{"compound": "o-hafnium oxide", "space_group": "No. 29", "system": "scandium-on-hafnium substitution, total magnetization (μB): 1 for q = 0, 0 for q = -1", "method": "DFT-HSE06", "remark": "the same atoms are lower as another defect; from an extrapolated curve; such barriers missed their lab check, and real ones can be far lower", "classical h⁺ capture barrier (CCD curve crossing, q_initial = -1) [eV]": 0.03, "nonradiative hole capture barrier in the Marcus approximation, charge state -1 before capture [eV]": 0.04}
{"compound": "4H-SiC", "space_group": "P63mc", "system": "Mg on Si's site next to Mg on Si's site, on the hexagonal site of Si and the quasi-cubic site of Si, net spin 2 μB at charge 0 and 3 μB at charge -1, in a metastable form at charge 0", "method": "DFT-HSE06", "remark": "may be a broken-symmetry spin state; the spin is unsure; from an extrapolated curve; such barriers missed their lab check, and real ones can be far lower", "classical h⁺ capture barrier (CCD curve crossing, q_initial = -1) [eV]": 0.13}
{"compound": "rutile germanium dioxide", "system": "ruthenium-on-germanium substitution, total magnetization (μB): 3 for q = +1, 2 for q = 0", "method": "DFT-r2SCAN", "remark": "such barriers missed their lab check, and real ones can be far lower", "classical electron capture barrier at charge +1 from the configuration coordinate diagram [eV]": 0.87, "Marcus electron-capture barrier, q = +1 [eV]": 0.91, "classical h⁺ capture barrier (CCD curve crossing, q_initial = 0) [eV]": 0.04, "nonradiative hole capture barrier in the Marcus approximation, charge state 0 before capture [eV]": 0.04}
{"compound": "IGZO (InGaZnO4)", "space_group": "No. 10", "system": "antisite zinc on the gallium sublattice complexed with antisite gallium on the zinc sublattice, cation-ordered cell, M = 1 μB at charge +1, M = 0 μB at charge 0, metastable structure in charge state 0", "method": "DD-r²SCAN", "remark": "the carrier changes its orbital on the way; such barriers missed their lab check, and real ones can be far lower", "classical electron capture barrier at charge +1 from the configuration coordinate diagram [eV]": 0.74, "Marcus electron-capture barrier, q = +1 [eV]": 1.10, "nonradiative hole capture barrier in the Marcus approximation, charge state 0 before capture [eV]": 0.00}
{"compound": "wurtzite aluminum nitride", "system": "tungsten-on-aluminum substitution, total magnetization (μB): 2 for q = +1, 3 for q = 0", "method": "DD-r²SCAN", "remark": "the spin is unsure; the carrier changes its orbital on the way; from an extrapolated curve; such barriers missed their lab check, and real ones can be far lower", "classical electron capture barrier at charge +1 from the configuration coordinate diagram [eV]": 0.60}
{"compound": "cubic cadmium telluride", "system": "ruthenium-on-cadmium substitution, total magnetization (μB): 1 for q = +1, 2 for q = 0, metastable minimum for q = 0", "method": "DFT-HSE06", "remark": "from an extrapolated curve; such barriers missed their lab check, and real ones can be far lower", "classical electron capture barrier at charge +1 from the configuration coordinate diagram [eV]": 0.44, "classical h⁺ capture barrier (CCD curve crossing, q_initial = 0) [eV]": 0.10}
{"compound": "α-germanium", "system": "indium–vacancy pair, total magnetization (μB): 1 for q = -2, 0 for q = -3", "method": "DFT-HSE06", "remark": "it has rearranged away from the named sites; depends on the cell's size; such barriers missed their lab check, and real ones can be far lower", "classical electron capture barrier at charge -2 from the configuration coordinate diagram [eV]": 0.28, "Marcus electron-capture barrier, q = -2 [eV]": 0.35}
{"compound": "hexagonal lanthanum oxide", "system": "chromium-on-lanthanum substitution, total magnetization (μB): 2 for q = +1, 3 for q = 0", "method": "DFT-HSE06", "remark": "the host also self-traps holes; from an extrapolated curve; such barriers missed their lab check, and real ones can be far lower", "classical h⁺ capture barrier (CCD curve crossing, q_initial = 0) [eV]": 0.27}
{"compound": "wurtzite GaN", "space_group": "P63mc", "system": "Fe on Ga's site next to Sn on Ga's site, net spin 5 μB at charge +1 and 4 μB at charge 0, in a metastable form at charge 0", "method": "DD-r²SCAN", "remark": "such barriers missed their lab check, and real ones can be far lower", "classical electron capture barrier at charge +1 from the configuration coordinate diagram [eV]": 0.16, "Marcus electron-capture barrier, q = +1 [eV]": 0.13, "classical h⁺ capture barrier (CCD curve crossing, q_initial = 0) [eV]": 1.83, "nonradiative hole capture barrier in the Marcus approximation, charge state 0 before capture [eV]": 1.88}
{"compound": "rhombohedral perovskite lanthanum aluminate", "system": "manganese-on-aluminum substitution, total magnetization (μB): 3 for q = +1, 4 for q = 0", "method": "DD-r²SCAN", "remark": "the carrier changes its orbital on the way; from an extrapolated curve; such barriers missed their lab check, and real ones can be far lower", "classical electron capture barrier at charge +1 from the configuration coordinate diagram [eV]": 0.62}
{"compound": "anatase titanium dioxide", "system": "scandium-on-titanium substitution, total magnetization (μB): 1 for q = 0, 0 for q = -1", "method": "DD-r²SCAN", "remark": "the same atoms are lower as another defect; the host also self-traps holes; from an extrapolated curve; such barriers missed their lab check, and real ones can be far lower", "classical h⁺ capture barrier (CCD curve crossing, q_initial = -1) [eV]": 0.02, "nonradiative hole capture barrier in the Marcus approximation, charge state -1 before capture [eV]": 0.03}
{"compound": "wurtzite ZnO", "space_group": "P63mc", "system": "Cu on Zn's site, net spin 2 μB at charge +1 and 1 μB at charge 0", "method": "DFT-HSE06", "remark": "the carrier changes its orbital on the way; from an extrapolated curve; such barriers missed their lab check, and real ones can be far lower", "classical electron capture barrier at charge +1 from the configuration coordinate diagram [eV]": 0.93, "Marcus electron-capture barrier, q = +1 [eV]": 1.12, "nonradiative hole capture barrier in the Marcus approximation, charge state 0 before capture [eV]": 0.08}
{"compound": "alpha-alumina", "space_group": "No. 167", "system": "oxygen monovacancy complexed with an yttrium-on-aluminum substitution, total magnetization (μB): 0 for q = +2, 1 for q = +1, metastable minimum for q = +2", "method": "DFT-r2SCAN", "remark": "such barriers missed their lab check, and real ones can be far lower", "classical electron capture barrier at charge +2 from the configuration coordinate diagram [eV]": 2.33, "Marcus electron-capture barrier, q = +2 [eV]": 2.06, "classical h⁺ capture barrier (CCD curve crossing, q_initial = +1) [eV]": 0.25, "nonradiative hole capture barrier in the Marcus approximation, charge state +1 before capture [eV]": 0.23}
{"compound": "ordered Hf0.5Zr0.5O2", "space_group": "No. 7", "system": "hydrogen in an interstitial position complexed with a tantalum-on-hafnium substitution, total magnetization (μB): 0 for q = 0, 1 for q = -1, metastable minimum for q = -1", "method": "DFT-HSE06", "remark": "such barriers missed their lab check, and real ones can be far lower", "classical electron capture barrier at charge 0 from the configuration coordinate diagram [eV]": 0.00, "Marcus electron-capture barrier, q = 0 [eV]": 0.00}
{"compound": "bixbyite indium oxide", "space_group": "No. 206", "system": "manganese-on-indium substitution, In site in a shell of 6 O, mean radius 2.19 Å, charge states +1 and 0 with net moments of 3 μB and 4 μB respectively, the +1 state being metastable", "method": "DFT-HSE06", "remark": "the host also self-traps holes; such barriers missed their lab check, and real ones can be far lower", "classical h⁺ capture barrier (CCD curve crossing, q_initial = 0) [eV]": 0.04, "nonradiative hole capture barrier in the Marcus approximation, charge state 0 before capture [eV]": 0.01}
{"compound": "B1 magnesium oxide", "system": "mercury-on-magnesium substitution, total magnetization (μB): 1 for q = +1, 0 for q = 0", "method": "DFT-HSE06", "remark": "such barriers missed their lab check, and real ones can be far lower", "classical h⁺ capture barrier (CCD curve crossing, q_initial = 0) [eV]": 0.00, "nonradiative hole capture barrier in the Marcus approximation, charge state 0 before capture [eV]": 0.00}
{"compound": "alpha-quartz silica", "system": "oxygen monovacancy complexed with a germanium-on-silicon substitution, total magnetization (μB): 1 for q = +1, 0 for q = 0, metastable minimum for q = 0", "method": "DFT-r2SCAN", "remark": "one charge is never the lowest (negative U); such barriers missed their lab check, and real ones can be far lower", "classical electron capture barrier at charge +1 from the configuration coordinate diagram [eV]": 1.13, "Marcus electron-capture barrier, q = +1 [eV]": 1.21, "classical h⁺ capture barrier (CCD curve crossing, q_initial = 0) [eV]": 0.36, "nonradiative hole capture barrier in the Marcus approximation, charge state 0 before capture [eV]": 0.22}
{"compound": "zincblende Si0.5Ge0.5", "space_group": "No. 216", "system": "hydrogen in an interstitial position complexed with a germanium monovacancy, chemically ordered alloy, total spin moment of 0 μ_B in the -1 charge state and 1 μ_B in the -2 charge state", "method": "DFT-HSE06", "remark": "the same atoms are lower as another defect; the spin is unsure; such barriers missed their lab check, and real ones can be far lower", "classical electron capture barrier at charge -1 from the configuration coordinate diagram [eV]": 0.00, "Marcus electron-capture barrier, q = -1 [eV]": 0.00, "nonradiative hole capture barrier in the Marcus approximation, charge state -2 before capture [eV]": 1.01}
{"compound": "monoclinic gallium oxide", "system": "oxygen monovacancy complexed with an aluminum-on-gallium substitution, Ga site: 6-fold O coordination, mean distance 2.00 Å, O site: 4-fold Ga coordination, mean distance 2.01 Å, net moment 0 μB (q = +2) and 1 μB (q = +1), metastable geometry for q = +1", "method": "DFT-HSE06", "remark": "one charge is never the lowest (negative U); it has rearranged away from the named sites; the pair isn't bound at some charges; from an extrapolated curve; such barriers missed their lab check, and real ones can be far lower", "classical electron capture barrier at charge +2 from the configuration coordinate diagram [eV]": 0.10, "Marcus electron-capture barrier, q = +2 [eV]": 0.12}
{"compound": "zincblende gallium arsenide", "space_group": "No. 216", "system": "rhodium-on-gallium substitution, total magnetization (μB): 2 for q = 0, 3 for q = -1", "method": "DFT-r2SCAN", "remark": "the spin is unsure; the carrier changes its orbital on the way; such barriers missed their lab check, and real ones can be far lower", "classical electron capture barrier at charge 0 from the configuration coordinate diagram [eV]": 0.13, "Marcus electron-capture barrier, q = 0 [eV]": 0.16, "nonradiative hole capture barrier in the Marcus approximation, charge state -1 before capture [eV]": 0.46}
{"compound": "monoclinic zirconia", "space_group": "No. 14", "system": "nitrogen in an interstitial position, total magnetization (μB): 0 for q = +5, 1 for q = +4, metastable minimum for q = +5", "method": "HISS", "remark": "a lower electronic state was found; one charge is never the lowest (negative U); an unsure charge correction; the host also self-traps holes; such barriers missed their lab check, and real ones can be far lower", "classical h⁺ capture barrier (CCD curve crossing, q_initial = +4) [eV]": 0.18, "nonradiative hole capture barrier in the Marcus approximation, charge state +4 before capture [eV]": 0.15}
{"compound": "beta-silicon nitride", "system": "carbon-on-silicon substitution complexed with an aluminum-on-silicon substitution, total magnetization (μB): 1 for q = 0, 0 for q = -1, metastable minimum for q = -1", "method": "DFT-HSE06", "remark": "such barriers missed their lab check, and real ones can be far lower", "classical electron capture barrier at charge 0 from the configuration coordinate diagram [eV]": 2.38, "classical h⁺ capture barrier (CCD curve crossing, q_initial = -1) [eV]": 0.26, "nonradiative hole capture barrier in the Marcus approximation, charge state -1 before capture [eV]": 0.16}
{"compound": "wurtzite beryllium oxide", "space_group": "No. 186", "system": "hydrogen in an interstitial position, total magnetization (μB): 0 for q = +1, 1 for q = 0, metastable minimum for q = 0", "method": "DFT-r2SCAN", "remark": "one charge is never the lowest (negative U); from an extrapolated curve; such barriers missed their lab check, and real ones can be far lower", "classical electron capture barrier at charge +1 from the configuration coordinate diagram [eV]": 0.03, "Marcus electron-capture barrier, q = +1 [eV]": 0.04, "nonradiative hole capture barrier in the Marcus approximation, charge state 0 before capture [eV]": 0.58}
{"compound": "cubic boron arsenide", "system": "nickel-on-boron substitution, total magnetization (μB): 2 for q = -1, 1 for q = -2", "method": "DFT-r2SCAN", "remark": "such barriers missed their lab check, and real ones can be far lower", "classical electron capture barrier at charge -1 from the configuration coordinate diagram [eV]": 0.03, "Marcus electron-capture barrier, q = -1 [eV]": 0.03}